Mo2 Nb6 Ta1 (C2/m) by r²SCAN -> elastic constant (C46) -2.1 GPa
Al2 Cl8 Ti1 (P2$_1$/c) by r2SCAN+U+rVV10 -> elastic constant (C11) 41.8 GPa, elastic constant (C12) 6.3 GPa, elastic constant (C13) 5.4 GPa, elastic constant (C22) 14.0 GPa, elastic constant (C23) 9.0 GPa, elastic constant (C33) 16.1 GPa
Al2 Cu3 Pt3 (Pmmm) by r²SCAN -> elastic constant (C11) 294 GPa, elastic constant (C12) 150 GPa, elastic constant (C13) 167 GPa, elastic constant (C22) 286 GPa, elastic constant (C23) 161 GPa, elastic constant (C33) 253 GPa
Pd1 Y2 Zn2 (C2/m) by r²SCAN -> elastic constant (C11) 112 GPa, elastic constant (C12) 68.2 GPa, elastic constant (C13) 57.8 GPa, elastic constant (C22) 103 GPa, elastic constant (C23) 75.5 GPa, elastic constant (C33) 94.5 GPa
Ga2 I3 (P2$_1$/c) by r2SCAN+rVV10 -> elastic constant (C11) 22.7 GPa, elastic constant (C12) 9.0 GPa, elastic constant (C13) 6.3 GPa, elastic constant (C22) 20.4 GPa, elastic constant (C23) 10.1 GPa, elastic constant (C33) 18.9 GPa
Nb2Ge (Pnma) by r²SCAN -> elastic constant (C11) 319 GPa, elastic constant (C12) 158 GPa, elastic constant (C13) 97.6 GPa, elastic constant (C22) 270 GPa, elastic constant (C23) 123 GPa, elastic constant (C33) 346 GPa
Nb5 Si1 (Cmmm) by r²SCAN -> elastic constant (C11) 235 GPa, elastic constant (C12) 157 GPa, elastic constant (C13) 149 GPa, elastic constant (C22) 242 GPa, elastic constant (C23) 149 GPa, elastic constant (C33) 231 GPa
Hf1 Nb3 (Immm) by r²SCAN -> elastic constant (C11) 226 GPa, elastic constant (C12) 118 GPa, elastic constant (C13) 110 GPa, elastic constant (C22) 201 GPa, elastic constant (C23) 127 GPa, elastic constant (C33) 221 GPa
Ge2MoF8 (P-1) by r2SCAN+U+rVV10 -> elastic constant (C24) -3.2 GPa, elastic constant (C25) 6.4 GPa, elastic constant (C26) -2.3 GPa, elastic constant (C34) -11.5 GPa, elastic constant (C35) 3.5 GPa, elastic constant (C36) -3.9 GPa
RbNa7Co2O6 (C2/m) by r2SCAN+U -> elastic constant (C44) 19.7 GPa, elastic constant (C55) 30.6 GPa, elastic constant (C66) 11.5 GPa, elastic constant (C15) -2.0 GPa, elastic constant (C25) -2.8 GPa, elastic constant (C35) -7.4 GPa
Ca1 Ge1 O3 (C2/c) by r²SCAN -> elastic constant (C46) -1.5 GPa
Ca1 O8 Se2 U1 (P$\bar{1}$) by r²SCAN -> elastic constant (C45) 4.0 GPa, elastic constant (C46) 7.0 GPa, elastic constant (C56) 3.6 GPa